DFT results

Task: estimate the HISS result for GaAlSc2N4 (space group C2/m, no. 12) (remark: without LO-TO splitting).
Answer: top optical phonon 724 cm⁻¹

Task: estimate the GGA-PBEsol result for CdAgPdBa (space group R3m, no. 160).
Answer: bulk modulus 46 GPa